Calculated properties

When the recoil ejection of I from the surface of Si(111), with one H on each top Si atom, then modified (H replaced by I: 0.9 per nm²) (kick along the outward normal to the I atom, which has 1 I-Si bond to the surface and is outermost, 1.15 nm² cell at 0 K, one trajectory after a recoil of 4.247 eV) is calculated with r²SCAN molecular dynamics, the rise of the I (at 20.59 fs) is 0.51 Å, the rise of the I (at 44.79 fs) is 1.03 Å, the rise of the I (at 73.39 fs) is 1.53 Å, the rise of the I (at 108.59 fs) is 2.01 Å and the rise of the I (at 156.99 fs) is 2.51 Å.